DFT results

Within MACE-MPA-0 (machine-learned potential), Sc2GeSe (R-3m) (remark: without LO-TO splitting) is found to have a top zone-centre optical mode of 224 cm^-1.
Ca4PCl5 (C2/m) (-1% uniaxial deformation along [100]) was studied in DFT (PBEsol) (remark: without LO-TO splitting), where its top zone-centre optical mode equals 300 cm^-1.